When Cu3Au-type PtCu3 (+2% biaxial strain in (110), no Poisson relaxation) is calculated with HSE06 (remark: doubtful), the mean Fermi velocity is 8.589 10⁵ m/s. When AgBi2 [P-3m1] (on the lattice of HgBi2) is calculated with mBEEF (remark: doubtful), the mean Fermi velocity is 7.362 10⁵ m/s. When InBi [P-6m2] (+1% uniaxial strain along [0001]) is calculated with WC, the mean Fermi velocity is 9.364 10⁵ m/s. We ran AM05 on HfRu2Cu [P4/mmm] (at 12 GPa) (remark: doubtful) and found that its mean Fermi velocity is 3.421 10⁵ m/s. When B11 TiAg (uniaxially strained by +0.8% along [110]) is calculated with HLE17 (remark: doubtful), the mean Fermi velocity is 2.614 10⁵ m/s. When tetragonal cesium superoxide [I4/mmm] (ε_biax = -1.2% in the (001) plane) is calculated with r2SCAN, the mean Fermi velocity is 0.946 10⁵ m/s, the energy relative to the unstrained cell is 1.861 meV/atom and the mean in-plane stress, positive in tension is -0.800 GPa. When rhombohedral BaNi2Si [R3m] is calculated with r2SCAN (remark: doubtful), the mean Fermi velocity is 3.539 10⁵ m/s. We ran r2SCAN on tetragonal AgCu [P4/mmm] (+2% [100] uniaxial strain, lateral dimensions fixed) (remark: doubtful) and found that its mean Fermi velocity is 12.36 10⁵ m/s. When rhombohedral CuInSTe [R3m] is calculated with PBEsol (remark: doubtful), the mean Fermi velocity is 3.774 10⁵ m/s. We ran WC on NbAg2 [Immm] (remark: doubtful) and found that its mean Fermi velocity is 3.368 10⁵ m/s. We ran HSE06 on cubic scandium arsenide (ScAs) [Pm-3m] (lattice parameters set to ScSb values) (remark: doubtful) and found that its mean Fermi velocity is 3.798 10⁵ m/s. We ran WC on Cu3Mg [Pm-3m] (on the lattice of Cu3Ag) (remark: doubtful) and found that its mean Fermi velocity is 10.28 10⁵ m/s. We ran WC on B2 PdCu [Pm-3m] and found that its mean Fermi velocity is 2.940 10⁵ m/s. When AsS [P63mc] is calculated with rev-vdW-DF2, the mean Fermi velocity is 3.695 10⁵ m/s and the energy relative to the C2/c structure is 482.7 meV/atom. We ran HSE06+D3(BJ) on 1T-SiTe2 [P-3m1] and found that its mean Fermi velocity is 5.688 10⁵ m/s. When CsCl-type IrAl is calculated with PBEsol (remark: doubtful), the mean Fermi velocity is 3.509 10⁵ m/s.